Task: estimate the DFT (r2SCAN) result for Sc2CuSi3 [Fmmm].
Answer: shear modulus G 73.9 GPa, Young's modulus (Y) 182 GPa, Poisson's ratio (μ) 0.23, calculated density 4.00 g/cm³, bulk modulus −V(∂P/∂V) 105 GPa and universal anisotropy 0.30

Task: estimate the DFT (r2SCAN) result for wolframite InNbO$_4$.
Answer: shear modulus G 68.1 GPa, Young's modulus (Y) 182 GPa, Poisson's ratio (μ) 0.33, calculated density 6.22 g/cm³, bulk modulus −V(∂P/∂V) 181 GPa and universal anisotropy 0.44
In the lab, it shows a bulk modulus of 179 GPa (wolframite).

Task: estimate the r²SCAN+rVV10 result for monoclinic BiCdSb [C2].
Answer: shear modulus G 12.4 GPa, Young's modulus (Y) 33.2 GPa, Poisson's ratio (μ) 0.34, calculated density 7.98 g/cm³, bulk modulus −V(∂P/∂V) 33.2 GPa and universal anisotropy 5.5

Q: What does DFT (r2SCAN) give for rhombohedral LaMg$_9$Y$_2$ [R$\bar{3}$m]?
A: The shear modulus G is 25.7 GPa, the Young's modulus (Y) is 64.1 GPa, the Poisson's ratio (μ) is 0.25, the calculated density is 2.83 g/cm³, the bulk modulus −V(∂P/∂V) is 42.0 GPa and the universal anisotropy is 0.08.